Computed values

Task: estimate the r2SCAN+D3(BJ) result for LaHBrI (R3m) (remark: doubtful).
Answer: mean electron effective mass 1.52 m_e

Q: What does HSE give for Tl2NaInF6 (I4/m) (remark: without LO-TO splitting)?
A: The highest zone-center phonon frequency is 496 cm-1.

Task: estimate the r²SCAN result for tetragonal ZrZn2Ge (No. 123).
Answer: density 7.456 g/cm³, mean distance to the nearest neighbour 2.801 Å, lattice constant a 3.961 Å, lattice constant c 4.183 Å and mean distance from the Zr site to its 12 nearest neighbours 2.854 Å

Task: estimate the r2SCAN+rVV10 result for rhombohedral VTiCN (No. 160) (pressure: 5 GPa).
Answer: density of states within about 0.2 eV of the Fermi level 0.400 states/eV per atom and mean Fermi velocity 4.483 10⁵ m/s

Task: estimate the GGA-PBEsol result for cubic ScFe2In (No. 225).
Answer: density of states within about 0.2 eV of the Fermi level 1.743 states/eV per atom, mean Fermi velocity 1.840 10⁵ m/s, spin polarisation near the Fermi level -60.73 %, largest spin moment on one atom 1.922 μB, shear modulus (Hill average) 31.87 GPa and Young's modulus (Hill average) 28.54 GPa

Task: estimate the MS-PBEl result for cubic TiNbCr4 (No. 216).
Answer: formation energy 0.03 eV/atom

Task: estimate the GGA-PBEsol result for orthorhombic HfPdSi (No. 62).
Answer: shear modulus (Hill average) 102.0 GPa, Young's modulus (Hill average) 258.8 GPa, Poisson's ratio (Hill average) 0.268, longitudinal speed of sound in a polycrystal 5.408 km/s, transverse speed of sound in a polycrystal 3.044 km/s and elastic Debye temperature 402.4 K

Task: estimate the GGA-PBEsol result for monoclinic AsTeS (No. 12).
Answer: volume 27.6 Å³/atom